DFT results

When TbDy2YN4 [P2/m] is calculated with DFT-r2SCAN, the energy separation between the two highest valence bands is 0.00 eV.
When CaMg14NiO16 [P4/mmm] is calculated with r2SCAN+U shifted to the HSE06 gap, the ordinary refractive index at 589 nm is 1.73 and the refractive index along the c axis at 589 nm is 1.75.
When BaCuB2O5 [C2] is calculated with DFT-r2SCAN, the mean Bader effective charge Q_B of Ba is 1.67 e, the mean Bader effective charge Q_B of Cu is 1.20 e, the mean Bader effective charge Q_B of B is 2.41 e and the mean Bader effective charge Q_B of O is -1.54 e.
We ran DFT-r2SCAN on Al (aluminum) [P4132] and found that its mean Bader effective charge Q_B of Al is 0.00 e.
We ran DFT-r2SCAN on YCuP [P-6m2] and found that its theoretical VBM–CBM gap is 0.00 eV.
We ran DFT-HSE06 on C13H11Br2NO [P-1] and found that its theoretical smallest direct gap is 2.59 eV and its theoretical band gap with SOC is 2.50 eV.
When Rb3Br2Cl [Immm] is calculated with r2SCAN + SOC, the spin-splitting energy ΔE (VB) is 0.00 meV, the valence-band spin-splitting coefficient α is 0.00 eV Å, the spin splitting of the conduction band is 0.00 meV and the k-linear conduction-band spin-splitting coefficient is 0.00 eV Å.
When Y4CuPSe2 [P2/m] is calculated with DFT-r2SCAN, the mean Bader effective charge Q_B of Y is 1.72 e, the mean Bader effective charge Q_B of Cu is -1.79 e, the mean Bader effective charge Q_B of P is -2.05 e and the mean Bader effective charge Q_B of Se is -1.53 e.